DFT results

Compound & Symmetry & Case & Functional & Remark & Result \\
\hline
HfSSe & #156 & - & PET-OMat-S+D3(BJ) (machine-learned potential) & - & bulk modulus B 41 GPa \\
O5SnW & #6 & +2.4% [100] uniaxial strain & GGA-PBEsol & - & energy difference ΔE with respect to the unstrained lattice 3.149 meV/atom; uniaxial stress (tension positive) 3.166 GPa \\
TiNI & - & sheet, +4% uniaxial strain along a shortest lattice vector, other dimensions held & GGA-PBEsol & - & electron work function 5.69 eV \\
ZrSn3S8 & R-3m & -3% uniaxial strain along [0001] & GGA-PBE & - & average lateral strain 0.613 % \\
AgClINa & #160 & at p = 2 GPa & GGA-PBEsol & - & volume 24.1 Å3/atom \\
zinc-blende MgO & - & - & MACE-MPA-0 (machine-learned potential) & - & E − E_WZ 25.72 meV/atom \\
PdPtSi2 & #26 & - & GGA-PBE & - & density ρ 9.756 g/cm3; average nearest-neighbor distance 2.446 angstrom; a-axis lattice constant 3.557 angstrom; lattice constant b 6.081 angstrom; lattice parameter c 5.629 angstrom; average distance from the Pt site to its 10 nearest neighbors 2.690 angstrom \\
PbSSeSn & #123 & - & MACE-MPA-0 (machine-learned potential) & without LO-TO splitting & highest Γ-point phonon frequency 101 cm-1 \\
MoSe8W3 & #187 & under biaxial strain of -1% in the (0001) plane & HSE06@PBE & - & computed E_g 1.24 eV \\
F6NiTi & #225 & constrained to the NiZrF6 lattice & PET-OMat-S (machine-learned potential) & - & Hill shear modulus 28.10 GPa; VRH Young's modulus 69.78 GPa; C11 95.58 GPa; C12 19.69 GPa; C44 22.95 GPa \\
Eu2Mg16Pt7 & #65 & - & PBE+U & - & maximum site-projected spin moment 6.740 Bohr magnetons \\
Cl3K2Na & #164 & - & GGA-PBE & - & a-axis lattice constant 4.330 angstrom; lattice parameter c 10.71 angstrom; density ρ 1.983 g/cm3; average nearest-neighbor distance 3.040 angstrom; shortest K–X distance (X in the first shell) 3.143 angstrom; longest center-to-vertex distance in the K coordination polyhedron 3.143 angstrom \\